Task: estimate the r2SCAN result for a neutral Co-on-Al antisite in Fe2CoAl4 (I4/mmm) (28-atom cell) (remark: doubtful).
Answer: average nearest-neighbor outward relaxation at the defect site -0.006 Å and max. displacement of host atoms 0.088 Å

Q: What does r2SCAN give for neutral Sn_Ge (next to 1 Si and 3 Sn) in SnSi2Ge3 (P2_1) (24-atom simulation cell)?
A: The average nearest-neighbor outward relaxation at the defect site is 0.122 Å and the max. displacement of host atoms is 0.164 Å.

Task: estimate the r2SCAN result for neutral V_Al (site 1 of 3) in Ga3Al3N2P4 (Pm) (24-atom simulation cell) (remark: doubtful: the result may have an error that comes from the set-up or the analysis).
Answer: average nearest-neighbor outward relaxation at the defect site 0.314 Å

Task: estimate the r2SCAN result for neutral As_Sb in Ga6AlAs5Sb2 (I-4m2) (28-atom simulation cell).
Answer: average nearest-neighbor outward relaxation at the defect site -0.136 Å and max. displacement of host atoms 0.162 Å